Calculated properties

Compound & Space group & Case & Method & Nearest B–Cu separation [Å] & B offset from the closest perfect-lattice Cu position (a vacancy) [Å] \\
\hline
Cu & Fm-3m & vacancy-trapped boron, B next to 12 Cu & r²SCAN & 2.46 & 0.00 \\